Relaxed structures from a DFT study of an O vacancy near the interface of Al2O3 on As-terminated GaAs(001)

They can include metastable forms and reference structures, such as a clean host or a free molecule. Learned potentials proposed many of the starting structures, and made any amorphous part.

A reaction's end (Al56As56Ga48H5O77, charge +1), relaxed in r2SCAN:
242
Lattice="11.3358 0 0 0 11.3358 0 -0.0883 -0.3394 31.3893" pbc="T T T"
As 9.626 3.465 0.028
As 3.632 3.503 0.229
As 1.141 6.551 0.25
As 7.566 7.333 0.308
As 0.893 0.415 0.368
H 0.07 5.492 0.459
As 10.347 10.027 0.543
As 4.854 10.153 0.728
As 6.568 0.585 0.914
Ga 8.583 5.284 1.393
Ga 11.167 2.519 1.615
Ga 5.382 2.673 1.748
Ga 2.705 5.262 1.674
Ga 0.05 8.07 1.812
Ga 5.905 8.179 1.876
Ga 2.764 11.02 1.889
Ga 8.588 10.935 2.074
As 7.078 3.969 2.998
As 4.244 6.728 3.038
As 1.323 3.846 3.147
As 9.851 6.675 3.118
As 4.132 1.165 3.286
As 9.945 1.16 3.291
As 1.449 9.485 3.252
As 7.15 9.538 3.45
Ga 5.655 5.321 4.501
Ga 8.417 2.565 4.581
Ga 11.279 5.289 4.564
Ga 2.876 8.062 4.618
Ga 0.007 10.968 4.641
Ga 2.717 2.539 4.689
Ga 8.553 8.037 4.72
Ga 5.613 11.034 4.673
As 7.06 1.111 6.039
As 4.233 3.942 6.006
As 9.862 3.916 6.037
As 1.403 6.674 6.009
As 4.222 9.549 6.044
As 1.38 1.048 6.088
As 7.035 6.672 6.051
As 9.944 9.537 6.063
Ga 5.626 2.513 7.447
Ga 8.485 10.977 7.442
Ga 11.271 2.468 7.462
Ga 2.816 5.306 7.47
Ga 8.458 5.292 7.488
Ga 0.022 8.112 7.454
Ga 5.65 8.14 7.458
Ga 2.811 10.961 7.489
As 9.881 1.046 8.896
As 4.241 1.068 8.873
As 1.384 3.871 8.874
As 7.044 3.882 8.903
As 4.227 6.736 8.889
As 9.901 6.722 8.869
As 1.403 9.523 8.895
As 7.072 9.556 8.872
Ga 2.808 2.461 10.303
Ga 8.458 2.46 10.316
Ga 5.646 5.325 10.308
Ga 11.295 5.287 10.29
Ga 2.815 8.13 10.332
Ga 8.486 8.127 10.298
Ga 11.299 10.927 10.295
Ga 5.669 10.996 10.293
As 1.395 1.001 11.691
As 4.23 3.911 11.713
As 9.844 3.912 11.725
As 1.385 6.679 11.724
As 7.083 6.71 11.749
As 9.871 9.531 11.746
As 4.247 9.58 11.705
As 7.085 1.04 11.763
Ga 11.252 2.412 13.025
Ga 5.684 2.533 13.118
Ga 11.265 8.055 13.124
Ga 5.681 8.187 13.103
Ga 2.796 5.278 13.169
Ga 8.49 10.948 13.22
Ga 2.839 10.97 13.154
Ga 8.452 5.295 13.252
As 4.265 1.149 14.512
As 1.36 3.73 14.452
As 4.275 6.776 14.526
As 1.385 9.46 14.486
As 9.952 1.05 14.563
As 7.043 9.513 14.642
As 7.036 3.851 14.703
As 9.913 6.693 14.682
Ga 11.227 4.993 15.918
Ga 0.119 10.945 15.925
Ga 5.657 11.088 15.94
Ga 2.802 2.458 16.008
Ga 5.486 5.274 16.035
Ga 2.823 8.143 15.959
Ga 8.543 2.398 16.098
Ga 8.549 8.188 16.134
As 1.921 5.996 17.059
As 9.627 10.077 17.201
As 3.696 10.164 17.203
As 1.846 0.58 17.442
As 10.123 3.556 17.525
As 3.716 4.287 17.46
As 7.048 6.671 17.506
As 7.059 0.97 17.586
H 5.967 2.054 17.794
H 1.386 6.138 18.494
Al 8.693 5.189 18.584
Al 10.088 9.793 19.468
Al 4.263 10.257 19.539
O 9.737 6.089 19.691
Al 6.402 7.39 19.717
O 5.319 0.291 20.124
O 10.961 8.272 20.054
O 5.097 8.746 20.092
Al 7.303 0.12 20.241
O 8.181 4.31 20.163
O 2.271 7.501 20.182
O 8.463 10.118 20.165
O 2.593 10.298 20.241
O 2.728 1.957 20.342
Al 1.485 0.543 20.449
O 5.114 6.258 20.379
Al 1.246 9.025 20.386
O 5.464 3.258 20.457
O 0.093 10.583 20.541
O 8.278 1.587 20.602
Al 4.455 1.794 20.601
O 0.318 4.574 20.586
Al 1.499 5.905 20.629
O 0.258 1.911 20.665
O 2.802 4.671 20.75
Al 3.949 7.543 20.722
Al 7.232 3.048 20.824
O 7.765 7.731 20.791
Al 1.522 3.26 20.934
Al 9.866 4.715 20.915
Al 9.597 7.366 20.936
Al 4.553 4.729 21.102
Al 9.987 1.635 21.351
Al 7.899 9.23 21.834
O 9.691 3.246 22.117
O 7.24 10.912 22.121
O 9.675 6.001 22.175
O 9.639 8.865 22.187
O 1.181 6.371 22.34
O 1.278 9.036 22.26
O 1.772 0.571 22.362
O 4.45 1.681 22.382
O 3.778 7.678 22.463
H 1.954 9.714 22.474
Al 10.912 10.102 22.503
O 10.179 0.389 22.613
O 6.993 2.869 22.606
O 4.734 4.861 22.807
O 1.45 3.457 22.887
O 4.077 10.229 22.936
Al 3.422 0.416 23.064
O 6.698 8.557 23.144
Al 4.947 8.817 23.221
Al 2.189 7.526 23.302
Al 5.609 2.274 23.548
Al 8.546 3.049 23.45
Al 1.358 1.828 23.613
Al 1.113 5.088 23.585
Al 7.57 0.116 23.77
Al 9.447 5.913 23.892
O 8.587 1.526 24.261
O 6.017 0.717 24.402
O 8.435 4.488 24.405
O 8.715 7.393 24.44
O 2.819 1.249 24.507
Al 4.9 5.027 24.496
O 2.345 6.074 24.46
Al 10.045 0.467 24.617
O 10.989 5.343 24.622
O 2.122 8.703 24.648
O 8.768 10.388 24.566
O -0.023 1.817 24.654
Al 6.789 7.712 24.802
O 5.289 3.313 24.875
O 4.978 8.284 24.912
O 6.35 5.986 25.066
Al 0.699 9.741 25.192
Al 9.164 8.852 25.352
Al 3.542 8.967 25.763
Al 7.52 4.912 25.906
Al 5.57 0.275 26.084
O 3.95 4.936 26.075
O 4.133 10.589 26.063
Al 2.79 0.641 26.204
Al 2.623 6.083 26.241
O 7.591 8.56 26.248
O 10.768 8.796 26.213
O 1.635 10.657 26.311
O 10.245 0.576 26.511
Al -0.02 2.031 26.463
Al 10.784 5.144 26.474
Al 4.727 3.401 26.645
O 8.989 5.684 26.631
O 4.477 1.554 26.793
O 1.735 2.06 26.784
O 1.097 5.619 26.94
O 3.181 7.664 26.909
O 6.984 0.022 26.965
O 10.547 3.506 26.971
O 6.481 3.95 27.015
Al 7.719 8.458 27.979
Al 11.151 8.736 28.032
Al 10.331 0.34 28.278
O 3.797 3.236 28.356
Al 8.833 5.725 28.427
Al 1.754 2.44 28.543
O 7.41 6.797 28.484
O 11.235 1.807 28.647
O 1.058 7.654 28.624
O 9.431 8.646 28.561
Al 6.958 0.161 28.688
Al 4.462 1.457 28.738
O 10.546 5.551 28.696
Al 2.969 7.732 28.716
O 0.191 10.374 28.659
Al 6.781 3.638 28.776
O 8.45 4.09 28.883
Al 1.046 5.781 28.89
O 5.142 -0.192 28.991
O 2.671 0.941 28.99
O 6.246 1.973 28.981
O 2.921 5.923 29.026
O 8.819 0.051 29.132
Al 10.54 3.584 29.074
O 1.065 3.941 29.145
O 7.134 9.571 29.234
O 4.836 7.839 29.261
O 2.936 9.474 29.304
O 5.646 4.931 29.427
Al 1.753 10.797 29.522
Al 3.9 4.53 29.634
Al 4.73 9.593 29.725
Al 6.108 6.638 29.753
Al 8.837 9.745 29.95
H 6.86 0.421 30.845

A reaction's end (Al56As56Ga48H5O77, charge +1), relaxed in r2SCAN:
242
Lattice="11.3358 0 0 0 11.3358 0 -0.0883 -0.3394 31.3893" pbc="T T T"
As 9.542 3.408 0.254
As 3.645 3.563 0.277
As 1.126 6.541 0.282
As 7.555 7.35 0.291
As 0.852 0.429 0.366
H 0.063 5.49 0.548
As 10.326 10.029 0.553
As 4.84 10.159 0.723
As 6.557 0.59 0.912
Ga 8.559 5.339 1.488
Ga 2.711 5.297 1.717
Ga 11.18 2.512 1.75
Ga 5.385 2.685 1.768
Ga 0.04 8.092 1.824
Ga 5.896 8.201 1.876
Ga 2.749 11.035 1.883
Ga 8.575 10.945 2.082
As 7.057 3.988 3.036
As 4.247 6.755 3.059
As 1.339 3.874 3.192
As 9.854 6.711 3.155
As 9.928 1.137 3.347
As 4.12 1.176 3.286
As 1.443 9.502 3.258
As 7.142 9.549 3.456
Ga 5.638 5.34 4.531
Ga 8.408 2.583 4.607
Ga 11.274 5.309 4.596
Ga 2.875 8.09 4.628
Ga 2.722 2.545 4.714
Ga 8.54 8.062 4.744
Ga 0.006 10.961 4.674
Ga 5.603 11.047 4.673
As 7.045 1.126 6.043
As 4.225 3.958 6.024
As 1.402 6.7 6.016
As 1.375 1.06 6.099
As 9.855 3.934 6.05
As 7.026 6.691 6.064
As 9.934 9.549 6.085
As 4.217 9.572 6.051
Ga 5.622 2.531 7.456
Ga 11.268 2.486 7.47
Ga 2.808 5.328 7.479
Ga 8.451 5.313 7.498
Ga 0.017 8.127 7.467
Ga 5.642 8.163 7.465
Ga 2.808 10.981 7.499
Ga 8.476 11 7.45
As 4.235 1.091 8.873
As 9.875 1.068 8.894
As 1.377 3.894 8.873
As 7.038 3.902 8.902
As 9.896 6.741 8.869
As 4.22 6.76 8.886
As 1.397 9.545 8.894
As 7.064 9.579 8.871
Ga 2.804 2.486 10.3
Ga 8.454 2.485 10.313
Ga 11.289 5.311 10.287
Ga 5.642 5.351 10.301
Ga 2.808 8.154 10.329
Ga 8.481 8.152 10.292
Ga 5.663 11.02 10.291
Ga 11.294 10.951 10.292
As 1.389 1.029 11.677
As 7.081 1.064 11.749
As 4.226 3.94 11.697
As 9.836 3.942 11.711
As 1.379 6.703 11.711
As 7.079 6.738 11.732
As 4.236 9.608 11.69
As 9.866 9.555 11.732
Ga 11.248 2.445 13.005
Ga 5.683 2.564 13.097
Ga 11.259 8.08 13.109
Ga 5.674 8.216 13.08
Ga 2.832 11 13.142
Ga 2.796 5.308 13.154
Ga 8.446 5.326 13.239
Ga 8.486 10.973 13.205
As 1.359 3.762 14.425
As 9.947 1.085 14.529
As 4.262 1.185 14.481
As 4.276 6.807 14.498
As 1.376 9.486 14.46
As 7.032 9.538 14.612
As 7.032 3.882 14.677
As 9.908 6.72 14.664
Ga 11.231 5.024 15.895
Ga 2.822 8.173 15.926
Ga 0.105 10.976 15.891
Ga 5.66 11.129 15.904
Ga 2.796 2.488 15.977
Ga 5.48 5.3 16.007
Ga 8.536 2.423 16.069
Ga 8.536 8.217 16.107
As 1.921 6.038 17.022
As 3.696 10.202 17.144
As 9.564 10.15 17.124
As 1.843 0.613 17.387
As 3.709 4.322 17.43
As 10.138 3.567 17.486
As 7.047 6.677 17.474
As 7.045 1.021 17.552
H 5.944 2.104 17.733
Al 8.706 5.199 18.536
H 1.409 6.211 18.451
Al 10.055 9.866 19.382
Al 4.26 10.278 19.479
O 9.753 6.115 19.618
Al 6.406 7.403 19.683
O 10.912 8.349 19.935
O 5.095 8.752 19.992
O 5.322 0.301 20.088
O 8.217 4.325 20.119
O 8.437 10.141 20.122
O 2.743 2.006 20.243
O 2.265 7.538 20.174
O 2.595 10.332 20.166
Al 7.291 0.135 20.256
Al 1.506 0.577 20.394
O 5.501 3.262 20.407
O 5.141 6.274 20.429
Al 1.208 9.099 20.351
O 0.071 10.674 20.395
Al 4.46 1.81 20.549
O 8.295 1.593 20.594
O 0.284 1.962 20.643
O 0.372 4.638 20.573
Al 1.566 5.937 20.667
Al 3.962 7.578 20.672
Al 7.27 3.066 20.788
O 2.858 4.698 20.758
Al 9.594 7.422 20.84
O 7.754 7.754 20.755
Al 1.554 3.289 20.889
Al 9.906 4.753 20.859
Al 4.605 4.715 21.102
Al 10.018 1.642 21.326
Al 7.876 9.236 21.838
O 9.728 3.274 22.077
O 9.725 6.066 22.083
O 9.608 8.88 22.144
O 1.082 9.082 22.137
O 7.221 10.924 22.105
O 1.843 0.628 22.274
O 4.424 1.73 22.328
O 1.37 6.401 22.396
O 3.781 7.74 22.407
Al 10.937 10.071 22.383
O 10.22 0.358 22.558
O 7.023 2.94 22.573
O 4.838 4.546 22.835
O 1.499 3.484 22.862
Al 3.468 0.415 23.029
Al 2.088 7.93 22.974
O 4.18 10.263 22.969
O 6.684 8.524 23.153
Al 4.946 8.811 23.256
Al 5.458 2.666 23.409
Al 8.569 3.096 23.403
Al 1.442 1.836 23.507
Al 1.339 5.129 23.602
Al 7.513 0.241 23.729
Al 9.521 5.996 23.79
O 8.67 1.56 24.195
O 8.509 4.565 24.336
O 6.019 0.944 24.363
O 8.713 7.387 24.441
Al 10.049 0.372 24.536
O 2.787 1.198 24.501
O 0.011 1.768 24.515
O 11.132 5.559 24.491
O 8.682 10.417 24.531
Al 4.603 5.085 24.577
O 2.751 5.642 24.563
O 2.025 8.531 24.61
Al 6.72 7.679 24.81
H 10.977 2.678 24.858
O 5.015 3.356 24.935
O 4.904 8.253 24.929
O 6.286 5.946 25.04
Al 0.665 9.67 25.17
Al 9.114 8.88 25.31
Al 7.541 4.926 25.832
Al 3.408 9.021 25.768
Al 5.603 0.363 25.992
O 4.215 10.608 25.985
O 10.677 3.428 26.088
Al 2.831 0.549 26.173
Al 10.849 5.116 26.23
O 7.567 8.527 26.242
O 10.715 8.802 26.222
O 1.836 10.387 26.275
Al 2.686 6.022 26.364
O 10.3 0.482 26.46
O 4.108 5.02 26.469
O 9.085 5.585 26.637
Al -0.065 1.963 26.725
Al 4.79 3.406 26.698
O 4.473 1.548 26.844
O 6.985 0.057 26.927
O 1.694 1.865 26.913
O 3.109 7.68 26.93
O 6.595 3.863 26.972
O 1.075 5.559 26.96
Al 7.739 8.36 27.956
Al 11.133 8.743 28.03
Al 10.182 0.293 28.265
O 3.776 3.188 28.441
Al 8.885 5.596 28.415
O 10.748 1.963 28.491
O 7.461 6.69 28.46
Al 6.933 0.067 28.647
Al 2.05 2.514 28.56
O 0.994 7.612 28.644
O 9.426 8.604 28.584
O 0.175 10.423 28.63
Al 4.501 1.366 28.749
Al 2.914 7.704 28.727
Al 6.827 3.563 28.752
O 8.492 3.98 28.943
O 10.544 5.376 28.89
Al 1.003 5.709 28.909
O 5.149 -0.276 28.984
O 6.238 1.922 28.991
O 2.868 5.879 29.037
O 2.707 0.919 29.096
O 8.732 -0.064 29.164
O 1.046 3.799 29.188
O 7.078 9.447 29.197
O 4.806 7.755 29.275
O 2.915 9.436 29.333
O 5.679 4.872 29.389
Al 10.492 3.543 29.48
Al 1.744 10.778 29.55
Al 3.935 4.548 29.673
Al 6.132 6.585 29.715
Al 4.737 9.511 29.724
Al 8.755 9.618 29.995
H 6.843 0.418 30.845

A reaction's end (Al56As56Ga48H5O77, charge +1), relaxed in r2SCAN:
242
Lattice="11.3358 0 0 0 11.3358 0 -0.0883 -0.3394 31.3893" pbc="T T T"
As 9.632 3.464 0.029
As 3.641 3.51 0.226
As 1.153 6.555 0.251
As 7.569 7.328 0.311
As 0.898 0.415 0.372
H 0.08 5.495 0.451
As 10.352 10.026 0.546
As 4.858 10.151 0.734
As 6.572 0.584 0.92
Ga 8.585 5.28 1.394
Ga 11.17 2.517 1.617
Ga 5.386 2.673 1.75
Ga 2.71 5.261 1.677
Ga 0.053 8.068 1.814
Ga 5.909 8.175 1.878
Ga 2.767 11.018 1.894
Ga 8.59 10.932 2.076
As 7.081 3.966 3.001
As 4.246 6.727 3.042
As 1.325 3.844 3.147
As 9.853 6.673 3.119
As 4.134 1.165 3.288
As 9.946 1.158 3.293
As 1.45 9.483 3.256
As 7.153 9.535 3.453
Ga 5.656 5.318 4.503
Ga 8.417 2.562 4.584
Ga 11.28 5.286 4.565
Ga 2.876 8.059 4.622
Ga 0.007 10.966 4.643
Ga 2.717 2.537 4.691
Ga 8.555 8.034 4.721
Ga 5.614 11.031 4.675
As 7.059 1.108 6.042
As 4.233 3.94 6.009
As 9.862 3.914 6.039
As 1.402 6.671 6.012
As 4.222 9.546 6.047
As 1.379 1.046 6.091
As 7.035 6.67 6.053
As 9.943 9.535 6.065
Ga 5.624 2.509 7.449
Ga 8.483 10.974 7.444
Ga 11.269 2.464 7.465
Ga 2.814 5.302 7.473
Ga 8.456 5.288 7.49
Ga 0.019 8.109 7.457
Ga 5.649 8.136 7.461
Ga 2.809 10.958 7.491
As 9.878 1.042 8.899
As 4.237 1.065 8.876
As 1.38 3.868 8.877
As 7.04 3.879 8.906
As 4.225 6.732 8.892
As 9.898 6.719 8.871
As 1.399 9.52 8.898
As 7.069 9.553 8.875
Ga 2.803 2.456 10.306
Ga 8.453 2.457 10.318
Ga 5.641 5.321 10.312
Ga 11.29 5.284 10.291
Ga 2.811 8.125 10.334
Ga 8.481 8.123 10.301
Ga 11.294 10.923 10.299
Ga 5.664 10.991 10.295
As 1.388 0.998 11.695
As 4.223 3.907 11.718
As 9.838 3.91 11.726
As 1.379 6.675 11.726
As 4.241 9.576 11.707
As 7.078 1.036 11.765
As 7.077 6.707 11.753
As 9.866 9.525 11.75
Ga 11.244 2.41 13.026
Ga 5.676 2.525 13.121
Ga 11.26 8.049 13.129
Ga 5.673 8.183 13.107
Ga 2.786 5.273 13.173
Ga 8.481 10.942 13.221
Ga 2.831 10.964 13.157
Ga 8.446 5.292 13.255
As 4.255 1.141 14.516
As 1.35 3.725 14.459
As 4.263 6.774 14.529
As 1.378 9.455 14.493
As 9.944 1.048 14.56
As 7.032 9.51 14.646
As 7.028 3.846 14.701
As 9.908 6.688 14.689
Ga 11.216 4.984 15.93
Ga 0.109 10.944 15.925
Ga 5.643 11.082 15.947
Ga 2.791 2.448 16.011
Ga 5.474 5.266 16.028
Ga 2.815 8.139 15.97
Ga 8.529 2.388 16.095
Ga 8.542 8.188 16.136
As 1.917 5.983 17.068
As 9.602 10.097 17.193
As 3.679 10.164 17.219
As 1.831 0.574 17.45
As 10.107 3.54 17.53
As 3.714 4.274 17.46
As 7.035 6.664 17.495
As 7.042 0.973 17.587
H 5.949 2.058 17.79
H 1.385 6.116 18.509
Al 8.665 5.169 18.576
Al 10.07 9.81 19.46
Al 4.244 10.266 19.56
O 9.72 6.078 19.665
Al 6.378 7.394 19.695
O 10.927 8.275 20.003
O 5.307 0.3 20.132
O 5.089 8.752 20.075
Al 7.287 0.13 20.246
O 8.16 4.321 20.174
O 2.254 7.499 20.194
O 8.445 10.13 20.154
O 2.713 1.939 20.349
O 2.577 10.273 20.287
O 5.091 6.266 20.369
Al 1.224 9.026 20.402
Al 1.472 0.532 20.48
O 5.45 3.262 20.474
O 8.262 1.599 20.601
Al 4.439 1.797 20.623
O 0.316 4.571 20.589
Al 1.518 5.88 20.619
O 0.083 10.576 20.566
O 0.245 1.909 20.667
O 2.805 4.645 20.742
Al 3.938 7.563 20.716
Al 7.217 3.055 20.838
O 7.743 7.742 20.766
Al 1.515 3.246 20.939
Al 9.863 4.724 20.906
Al 9.551 7.372 20.876
Al 4.55 4.739 21.11
Al 9.969 1.655 21.348
Al 7.893 9.238 21.827
O 9.674 3.265 22.115
O 7.245 10.92 22.125
O 9.697 6.036 22.153
H 0.364 8.038 22.231
O 9.628 8.885 22.167
O 0.985 8.792 22.264
O 1.739 0.557 22.369
O 4.412 1.679 22.398
O 1.238 6.331 22.351
O 3.79 7.712 22.454
Al 10.902 10.151 22.504
O 10.151 0.419 22.613
O 6.976 2.863 22.619
O 4.723 4.911 22.812
O 1.464 3.445 22.896
O 4.232 10.278 22.919
Al 3.39 0.362 23.047
O 6.728 8.537 23.142
Al 4.984 8.821 23.219
Al 2.247 7.529 23.327
Al 8.535 3.052 23.454
Al 1.364 1.816 23.623
Al 5.589 2.247 23.557
Al 1.148 5.071 23.608
Al 7.581 0.124 23.773
Al 9.464 5.917 23.875
O 8.59 1.54 24.278
O 6.039 0.722 24.422
O 8.447 4.5 24.398
O 8.745 7.394 24.441
O 2.816 1.208 24.505
Al 4.91 5.034 24.503
O 2.365 6.084 24.484
Al 10.047 0.481 24.632
O 11.006 5.344 24.613
O 2.158 8.739 24.628
O 8.778 10.397 24.57
O -0.019 1.827 24.663
Al 6.812 7.707 24.802
O 5.268 3.312 24.865
O 4.998 8.276 24.908
O 6.368 5.984 25.07
Al 0.725 9.766 25.175
Al 9.182 8.859 25.35
Al 3.568 8.967 25.761
Al 7.539 4.914 25.908
Al 5.585 0.27 26.093
O 3.969 4.943 26.09
O 4.149 10.585 26.078
Al 2.802 0.634 26.211
O 7.609 8.559 26.243
O 10.792 8.807 26.198
Al 2.641 6.084 26.268
O 1.642 10.658 26.329
O 10.252 0.585 26.52
Al -0.007 2.036 26.471
Al 10.794 5.146 26.466
Al 4.737 3.398 26.643
O 9.006 5.687 26.634
O 4.489 1.551 26.796
O 1.75 2.065 26.783
O 1.102 5.624 26.942
O 3.191 7.674 26.91
O 6.996 0.011 26.978
O 10.56 3.513 26.975
O 6.496 3.94 27.003
Al 7.733 8.466 27.976
Al 11.17 8.749 28.018
Al 10.341 0.349 28.286
O 3.807 3.237 28.355
Al 8.846 5.731 28.432
Al 1.769 2.446 28.544
O 7.423 6.805 28.483
O 9.448 8.656 28.55
O 1.068 7.661 28.62
Al 6.97 0.162 28.7
Al 4.473 1.458 28.742
O 11.25 1.814 28.65
O 10.556 5.554 28.715
Al 2.976 7.741 28.717
O 0.199 10.382 28.665
Al 6.791 3.64 28.77
O 8.457 4.096 28.882
Al 1.052 5.788 28.893
O 5.153 -0.19 29.003
O 2.682 0.945 28.992
O 6.256 1.977 28.983
O 2.93 5.928 29.012
O 8.832 0.059 29.141
Al 10.555 3.592 29.08
O 1.08 3.948 29.147
O 7.152 9.572 29.239
O 4.844 7.845 29.261
O 2.943 9.479 29.31
O 5.655 4.937 29.414
Al 1.761 10.803 29.526
Al 3.91 4.536 29.628
Al 6.118 6.642 29.748
Al 4.735 9.596 29.733
Al 8.856 9.748 29.945
H 6.865 0.42 30.851

A reaction's end (Al56As56Ga48H5O77, charge +1), relaxed in r2SCAN:
242
Lattice="11.3358 0 0 0 11.3358 0 -0.0883 -0.3394 31.3893" pbc="T T T"
As 9.627 3.461 0.032
As 3.638 3.525 0.259
As 1.123 6.536 0.255
As 7.55 7.319 0.298
As 0.872 0.409 0.37
H 0.054 5.479 0.48
As 10.327 10.025 0.543
As 4.851 10.153 0.742
As 6.564 0.587 0.916
Ga 8.581 5.281 1.394
Ga 11.161 2.521 1.624
Ga 2.702 5.27 1.69
Ga 5.383 2.676 1.76
Ga 0.037 8.072 1.808
Ga 5.901 8.178 1.877
Ga 2.753 11.023 1.889
Ga 8.577 10.939 2.078
As 7.077 3.974 3.002
As 4.238 6.737 3.044
As 9.844 6.677 3.117
As 1.315 3.851 3.152
As 1.439 9.485 3.249
As 4.124 1.167 3.286
As 9.938 1.161 3.293
As 7.146 9.537 3.451
Ga 5.651 5.327 4.501
Ga 8.413 2.571 4.582
Ga 11.272 5.295 4.566
Ga 2.869 8.071 4.619
Ga 0.002 10.972 4.638
Ga 2.712 2.545 4.688
Ga 8.55 8.04 4.719
Ga 5.606 11.036 4.669
As 7.053 1.117 6.032
As 9.856 3.924 6.036
As 4.228 3.95 6.002
As 1.397 6.682 6.005
As 7.029 6.68 6.049
As 4.215 9.558 6.042
As 1.374 1.055 6.084
As 9.938 9.545 6.058
Ga 5.622 2.522 7.439
Ga 0.018 8.123 7.448
Ga 8.48 10.987 7.434
Ga 11.267 2.478 7.458
Ga 2.811 5.317 7.464
Ga 8.453 5.302 7.485
Ga 5.644 8.151 7.453
Ga 2.806 10.973 7.485
As 4.236 1.082 8.865
As 9.875 1.057 8.888
As 1.379 3.884 8.866
As 7.037 3.892 8.895
As 4.22 6.748 8.881
As 9.897 6.736 8.859
As 1.395 9.537 8.887
As 7.066 9.569 8.863
Ga 2.805 2.477 10.294
Ga 8.454 2.473 10.306
Ga 5.642 5.339 10.297
Ga 11.291 5.304 10.279
Ga 2.807 8.145 10.321
Ga 8.483 8.143 10.286
Ga 11.295 10.943 10.288
Ga 5.665 11.011 10.282
As 1.39 1.022 11.679
As 4.227 3.928 11.702
As 9.838 3.931 11.708
As 1.38 6.694 11.713
As 7.08 6.728 11.731
As 9.864 9.549 11.734
As 4.237 9.6 11.688
As 7.079 1.055 11.753
Ga 11.251 2.44 13.008
Ga 5.682 2.551 13.107
Ga 11.258 8.074 13.109
Ga 5.673 8.205 13.075
Ga 2.836 10.995 13.141
Ga 2.797 5.298 13.159
Ga 8.445 5.311 13.235
Ga 8.485 10.967 13.21
As 1.357 3.756 14.44
As 9.947 1.084 14.541
As 4.259 1.177 14.502
As 4.283 6.798 14.505
As 1.381 9.482 14.461
As 7.023 9.53 14.618
As 7.033 3.872 14.69
As 9.906 6.706 14.662
Ga 11.23 5.022 15.909
Ga 2.821 8.16 15.923
Ga 0.116 10.974 15.892
Ga 5.652 11.113 15.926
Ga 2.794 2.488 15.999
Ga 5.478 5.289 16.022
Ga 8.544 2.428 16.089
Ga 8.522 8.191 16.096
As 1.916 6.048 17.033
As 9.567 10.123 17.102
As 3.686 10.184 17.172
As 1.838 0.605 17.417
As 10.141 3.573 17.515
As 3.699 4.329 17.454
As 7.052 6.662 17.505
As 7.05 1.009 17.573
H 5.952 2.089 17.771
H 1.426 6.261 18.457
Al 8.717 5.198 18.588
Al 10.034 9.821 19.343
Al 4.245 10.261 19.507
O 9.755 6.108 19.694
Al 6.4 7.386 19.71
O 10.909 8.347 19.993
O 5.075 8.734 20.037
O 5.311 0.285 20.102
O 8.443 10.134 20.129
Al 7.295 0.139 20.237
O 8.212 4.326 20.167
O 2.569 10.318 20.2
O 2.734 2.007 20.282
O 2.238 7.511 20.259
Al 1.498 0.593 20.411
O 5.492 3.249 20.422
Al 1.217 9.072 20.395
O 0.033 10.672 20.414
O 5.138 6.258 20.467
O 8.3 1.59 20.615
Al 4.454 1.797 20.569
O 0.269 1.965 20.656
O 0.362 4.636 20.655
Al 3.952 7.549 20.716
Al 7.259 3.058 20.813
O 2.846 4.702 20.832
Al 1.546 5.924 20.801
O 7.756 7.746 20.778
Al 9.896 4.752 20.934
Al 9.589 7.406 20.915
Al 1.546 3.282 20.969
Al 4.601 4.696 21.136
Al 10.012 1.658 21.356
Al 7.87 9.242 21.832
O 9.715 3.27 22.113
O 7.237 10.923 22.117
O 9.732 6.058 22.18
O 9.598 8.902 22.175
O 1.038 9.109 22.205
Al 10.887 10.126 22.174
O 1.786 0.631 22.308
O 4.414 1.706 22.341
O 3.761 7.737 22.45
O 1.322 6.41 22.525
O 10.246 0.382 22.615
O 7.004 2.924 22.591
O 1.487 3.469 22.919
O 4.843 4.526 22.859
Al 3.425 0.406 23.034
Al 2.074 7.954 23.037
O 4.158 10.254 22.962
O 6.706 8.532 23.145
Al 4.967 8.821 23.235
Al 5.44 2.633 23.436
Al 8.546 3.095 23.425
Al 1.374 1.825 23.6
Al 1.314 5.094 23.722
Al 7.512 0.209 23.755
Al 9.54 5.942 23.907
O 8.608 1.568 24.223
H -0.038 10.367 24.243
O 6.007 0.896 24.374
O 8.492 4.527 24.385
O 2.783 1.169 24.505
O 8.74 7.4 24.454
Al 10.007 0.515 24.615
Al 4.606 5.062 24.598
O 2.768 5.652 24.599
O 8.779 10.43 24.555
O 0.002 1.772 24.662
O 11.101 5.404 24.659
O 2.084 8.602 24.682
Al 6.771 7.648 24.789
O 4.972 8.233 24.904
O 4.97 3.321 24.954
O 6.289 5.932 25.017
Al 9.099 8.88 25.364
Al 0.797 9.604 25.433
Al 3.581 8.948 25.775
Al 7.502 4.905 25.859
Al 5.585 0.338 26.009
O 4.189 10.581 25.989
Al 2.841 0.617 26.21
O 7.55 8.539 26.246
O 10.735 8.798 26.239
Al 2.739 6.018 26.41
O 1.75 10.57 26.434
O 10.276 0.531 26.496
Al 0.002 2.007 26.478
O 4.161 5.035 26.484
Al 10.815 5.148 26.501
O 8.983 5.667 26.611
Al 4.745 3.383 26.731
O 4.467 1.518 26.845
O 1.752 2.008 26.802
O 6.974 0.021 26.926
O 10.574 3.495 26.947
O 3.174 7.691 26.95
O 6.563 3.837 26.969
O 1.138 5.616 26.966
Al 7.682 8.417 27.98
Al 11.107 8.696 28.105
Al 10.315 0.315 28.277
O 3.752 3.166 28.429
Al 8.827 5.694 28.396
O 7.395 6.753 28.472
Al 6.938 0.135 28.649
O 11.214 1.785 28.629
Al 1.791 2.426 28.559
O 10.549 5.547 28.648
O 9.39 8.608 28.577
Al 6.821 3.584 28.747
O 1.043 7.64 28.655
O 0.167 10.344 28.674
Al 4.449 1.405 28.766
Al 2.963 7.727 28.755
O 8.487 4.053 28.876
Al 1.042 5.759 28.918
O 5.138 -0.23 29
O 2.658 0.905 29.036
O 6.242 1.939 28.98
O 2.915 5.909 29.044
O 8.794 0.014 29.11
Al 10.531 3.552 29.061
O 1.05 3.915 29.148
O 7.099 9.541 29.222
O 4.832 7.804 29.284
O 5.664 4.872 29.392
O 2.934 9.449 29.355
Al 1.741 10.767 29.542
Al 3.912 4.509 29.643
Al 6.1 6.586 29.744
Al 4.744 9.56 29.748
Al 8.791 9.719 29.961
H 6.855 0.412 30.847
